formula & space group & method & mean nearest-neighbour (NN) distance of zirconium for a coordination number of 4 [Å] \\
\hline
Ge$_3$Hf$_3$TiZr$_2$ & Amm2, #38 & r²SCAN & 2.735 \\